DFT results

Q: What does r2SCAN give for B6 N4 Te1 Zr8 (P-6m2)?
A: The total magnetic moment per atom is 0.0 μB/atom.

Q: What does r2SCAN give for Bi1 O3 Ta1 (Fd-3m)?
A: The B0 is 160 GPa.